Q: What does r2SCAN+rVV10 give for ThZrN2I2 [Pmmn]?
A: The total magnetic moment per atom is 0.00 μ_B/atom.

Task: estimate the optB86b-vdW result for Tl2ZnSe2S2 [C2].
Answer: total magnetic moment per atom 0.00 μ_B/atom

Q: What does DFT-r2SCAN give for CaW2O6 [R32]?
A: The total magnetic moment per atom is 0.00 μ_B/atom.

Task: estimate the r2SCAN+rVV10 result for Mn2SnAs2 [P-3m1].
Answer: total magnetic moment per atom 0.00 μ_B/atom

Task: estimate the DFT-r2SCAN result for Cs2NaSbF6 [R3m].
Answer: total magnetic moment per atom 0.00 μ_B/atom

Q: What does DFT-r2SCAN give for Zr5Pb3Se [P63/mcm]?
A: The total magnetic moment per atom is 0.00 μ_B/atom.

Task: estimate the DFT-r2SCAN result for RbBiSbF7 [P21].
Answer: total magnetic moment per atom 0.00 μ_B/atom

Q: What does HSE06+D3 give for scandium sesquiselenide [C2/m]?
A: The total magnetic moment per atom is 0.00 μ_B/atom.

Q: What does DFT-r2SCAN give for TiAlSi [Cmcm]?
A: The total magnetic moment per atom is 0.00 μ_B/atom.

Task: estimate the DFT-PBEsol result for MgTlIn2 [P4/mmm].
Answer: total magnetic moment per atom 0.00 μ_B/atom

Task: estimate the r2SCAN+rVV10 result for Ba2(NO3)(OH)3 [P-62m].
Answer: total magnetic moment per atom 0.00 μ_B/atom

Task: estimate the DFT-PBEsol result for RaBa3N [Cmcm].
Answer: total magnetic moment per atom 0.00 μ_B/atom